Simulation summary

crystal & symmetry & case & functional & remark & result \\
\hline
SnGe3C10 & #160 & - & BLYP & doubtful: it includes the strain energy of another functional's geometry & formation energy 0.86 eV atom⁻¹ \\
PbFI & - & isolated sheet & HSE03 & - & theoretical band gap 3.02 eV \\